DFT (LDA) predicts that TiSe2 (titanium diselenide) (R3m) (at 0.5 GPa) has a DOS near EF (about ±0.2 eV) of 0.650 states/eV per atom and a mean Fermi velocity ⟨vF⟩ of 1.853 10⁵ m/s.